{"compound": "Ta2Ni3Rh3", "space_group": "Pmmm, #47", "method": "DFT (r2SCAN)", "reflectance (λ = 450 nm) [%]": 60, "reflectance (λ = 550 nm) [%]": 63, "reflectance (λ = 633 nm) [%]": 60, "reflectance (λ = 650 nm) [%]": 60}
{"compound": "SrAlP", "space_group": "Pnma, #62", "method": "DFT (r2SCAN)", "reflectance (λ = 450 nm) [%]": 39, "reflectance (λ = 550 nm) [%]": 37, "reflectance (λ = 633 nm) [%]": 37, "reflectance (λ = 650 nm) [%]": 36}
{"compound": "V4InGeC2", "space_group": "P-6m2", "method": "DFT (r2SCAN)", "reflectance (λ = 450 nm) [%]": 45, "reflectance (λ = 550 nm) [%]": 51, "reflectance (λ = 633 nm) [%]": 53, "reflectance (λ = 650 nm) [%]": 52}
{"compound": "Nb2CSe", "space_group": "P6_3/mmc, #194", "method": "DFT (r2SCAN)", "reflectance (λ = 450 nm) [%]": 37, "reflectance (λ = 550 nm) [%]": 53, "reflectance (λ = 633 nm) [%]": 59, "reflectance (λ = 650 nm) [%]": 60}
{"compound": "Ba2ScPd4Sb3", "space_group": "P-4m2, #115", "method": "DFT (r2SCAN)", "reflectance (λ = 450 nm) [%]": 36, "reflectance (λ = 550 nm) [%]": 41, "reflectance (λ = 633 nm) [%]": 45, "reflectance (λ = 650 nm) [%]": 47}
{"compound": "La2Pd4GaSn3", "space_group": "P-4m2, #115", "method": "DFT (r2SCAN)", "reflectance (λ = 450 nm) [%]": 35, "reflectance (λ = 550 nm) [%]": 52, "reflectance (λ = 633 nm) [%]": 57, "reflectance (λ = 650 nm) [%]": 58}
{"compound": "Zr3Cu4Si4", "space_group": "Immm", "method": "DFT (r2SCAN)", "reflectance (λ = 450 nm) [%]": 45, "reflectance (λ = 550 nm) [%]": 49, "reflectance (λ = 633 nm) [%]": 50, "reflectance (λ = 650 nm) [%]": 50}
{"compound": "TbFe2Ge2", "space_group": "I4/mmm, #139", "method": "DFT (r2SCAN)", "reflectance (λ = 450 nm) [%]": 42, "reflectance (λ = 550 nm) [%]": 45, "reflectance (λ = 633 nm) [%]": 51, "reflectance (λ = 650 nm) [%]": 52}
{"compound": "HfRhPdSn", "space_group": "F-43m, #216", "method": "DFT (r2SCAN)", "reflectance (λ = 450 nm) [%]": 48, "reflectance (λ = 550 nm) [%]": 42, "reflectance (λ = 633 nm) [%]": 39, "reflectance (λ = 650 nm) [%]": 37}
{"compound": "WRu3", "space_group": "I4/mmm, #139", "method": "DFT (r2SCAN)", "reflectance (λ = 450 nm) [%]": 64, "reflectance (λ = 550 nm) [%]": 68, "reflectance (λ = 633 nm) [%]": 70, "reflectance (λ = 650 nm) [%]": 70}
{"compound": "SrNiGe", "space_group": "Pnma, #62", "method": "DFT (r2SCAN)", "reflectance (λ = 450 nm) [%]": 37, "reflectance (λ = 550 nm) [%]": 44, "reflectance (λ = 633 nm) [%]": 47, "reflectance (λ = 650 nm) [%]": 47}
{"compound": "LaCuZn", "space_group": "Pmma", "method": "DFT (r2SCAN)", "reflectance (λ = 450 nm) [%]": 49, "reflectance (λ = 550 nm) [%]": 63, "reflectance (λ = 633 nm) [%]": 71, "reflectance (λ = 650 nm) [%]": 73}
{"compound": "Ba2Mg3Zn", "space_group": "R-3m, #166", "method": "DFT (r2SCAN)", "reflectance (λ = 450 nm) [%]": 49, "reflectance (λ = 550 nm) [%]": 63, "reflectance (λ = 633 nm) [%]": 67, "reflectance (λ = 650 nm) [%]": 68}
{"compound": "TiTa2V2B6", "space_group": "Cmmm, #65", "method": "DFT (r2SCAN)", "reflectance (λ = 450 nm) [%]": 46, "reflectance (λ = 550 nm) [%]": 49, "reflectance (λ = 633 nm) [%]": 53, "reflectance (λ = 650 nm) [%]": 54}
{"compound": "CeRhSb", "space_group": "Pnma, #62", "method": "DFT (r2SCAN)", "reflectance (λ = 450 nm) [%]": 43, "reflectance (λ = 550 nm) [%]": 45, "reflectance (λ = 633 nm) [%]": 46, "reflectance (λ = 650 nm) [%]": 46}
{"compound": "Hf2Ni6Ga", "space_group": "P-3m1, #164", "method": "DFT (r2SCAN)", "reflectance (λ = 450 nm) [%]": 56, "reflectance (λ = 550 nm) [%]": 60, "reflectance (λ = 633 nm) [%]": 61, "reflectance (λ = 650 nm) [%]": 62}
{"compound": "YNi2Zn", "space_group": "P6_3/mmc, #194", "method": "DFT (r2SCAN)", "reflectance (λ = 450 nm) [%]": 53, "reflectance (λ = 550 nm) [%]": 59, "reflectance (λ = 633 nm) [%]": 58, "reflectance (λ = 650 nm) [%]": 59}
{"compound": "BaMgGaSn2", "space_group": "I-4m2, #119", "method": "DFT (r2SCAN)", "reflectance (λ = 450 nm) [%]": 55, "reflectance (λ = 550 nm) [%]": 58, "reflectance (λ = 633 nm) [%]": 57, "reflectance (λ = 650 nm) [%]": 55}
{"compound": "Ti5Fe4Ni", "space_group": "P4/mmm, #123", "method": "DFT (r2SCAN)", "reflectance (λ = 450 nm) [%]": 51, "reflectance (λ = 550 nm) [%]": 51, "reflectance (λ = 633 nm) [%]": 54, "reflectance (λ = 650 nm) [%]": 54}
{"compound": "BaSrPd4", "space_group": "F-43m, #216", "method": "DFT (r2SCAN)", "reflectance (λ = 450 nm) [%]": 41, "reflectance (λ = 550 nm) [%]": 58, "reflectance (λ = 633 nm) [%]": 52, "reflectance (λ = 650 nm) [%]": 51}
{"compound": "WFe4Rh", "space_group": "F-43m", "method": "DFT (r2SCAN)", "reflectance (λ = 450 nm) [%]": 57, "reflectance (λ = 550 nm) [%]": 64, "reflectance (λ = 633 nm) [%]": 64, "reflectance (λ = 650 nm) [%]": 63}
{"compound": "TiCuAu", "space_group": "I4mm", "method": "DFT (r2SCAN)", "reflectance (λ = 450 nm) [%]": 43, "reflectance (λ = 550 nm) [%]": 48, "reflectance (λ = 633 nm) [%]": 50, "reflectance (λ = 650 nm) [%]": 51}
{"compound": "SrNi6Al12", "space_group": "R-3m, #166", "method": "DFT (r2SCAN)", "reflectance (λ = 450 nm) [%]": 55, "reflectance (λ = 550 nm) [%]": 60, "reflectance (λ = 633 nm) [%]": 59, "reflectance (λ = 650 nm) [%]": 60}
{"compound": "SrPdAg3", "space_group": "P21/m", "method": "DFT (r2SCAN)", "reflectance (λ = 450 nm) [%]": 48, "reflectance (λ = 550 nm) [%]": 56, "reflectance (λ = 633 nm) [%]": 67, "reflectance (λ = 650 nm) [%]": 69}
{"compound": "filled skutterudite LaRu4Sb12", "method": "DFT (r2SCAN)", "reflectance (λ = 450 nm) [%]": 55, "reflectance (λ = 550 nm) [%]": 52, "reflectance (λ = 633 nm) [%]": 52, "reflectance (λ = 650 nm) [%]": 52}
{"compound": "Pd4Al3Ge", "space_group": "R3, #146", "method": "DFT (r2SCAN)", "reflectance (λ = 450 nm) [%]": 48, "reflectance (λ = 550 nm) [%]": 58, "reflectance (λ = 633 nm) [%]": 58, "reflectance (λ = 650 nm) [%]": 56}
{"compound": "ZrIr", "space_group": "Cmcm", "method": "DFT (r2SCAN)", "reflectance (λ = 450 nm) [%]": 51, "reflectance (λ = 550 nm) [%]": 56, "reflectance (λ = 633 nm) [%]": 54, "reflectance (λ = 650 nm) [%]": 55}
{"compound": "Hf5Ru6Sn", "space_group": "Immm, #71", "method": "DFT (r2SCAN)", "reflectance (λ = 450 nm) [%]": 47, "reflectance (λ = 550 nm) [%]": 49, "reflectance (λ = 633 nm) [%]": 49, "reflectance (λ = 650 nm) [%]": 50}
{"compound": "Ag4Te3Se2", "space_group": "C2/m, #12", "method": "r²SCAN+rVV10", "reflectance (λ = 450 nm) [%]": 34, "reflectance (λ = 550 nm) [%]": 37, "reflectance (λ = 633 nm) [%]": 38, "reflectance (λ = 650 nm) [%]": 40}
{"compound": "Sr3In2Ga2", "space_group": "C2/m", "method": "DFT (r2SCAN)", "reflectance (λ = 450 nm) [%]": 51, "reflectance (λ = 550 nm) [%]": 52, "reflectance (λ = 633 nm) [%]": 53, "reflectance (λ = 650 nm) [%]": 54}
{"compound": "Mg2Zn3Ga4", "space_group": "Fmmm", "method": "DFT (r2SCAN)", "reflectance (λ = 450 nm) [%]": 86, "reflectance (λ = 550 nm) [%]": 84, "reflectance (λ = 633 nm) [%]": 86, "reflectance (λ = 650 nm) [%]": 86}
{"compound": "CaSc3Pd4", "space_group": "R-3m", "method": "DFT (r2SCAN)", "reflectance (λ = 450 nm) [%]": 39, "reflectance (λ = 550 nm) [%]": 47, "reflectance (λ = 633 nm) [%]": 59, "reflectance (λ = 650 nm) [%]": 62}